Simulation summary

amorphous form of InGaZnO$_{4}$, In atom (bonded to 6 O; to 5 O without the defect; 3.55 Å from the defect) at an O vacancy (charge +2; the missing O was bonded to 2 In and 1 Zn; nearest metals In at 2.2 Å, Ga at 2.4 Å, Zn at 2.7 Å, Ga at 3.0 Å and In at 3.0 Å)
functional: LAK on r2SCAN geometries
remark: such values missed their lab check, which had only other elements; a learned potential made the glass
quadrupole coupling C_Q of ¹¹⁵In: -154 MHz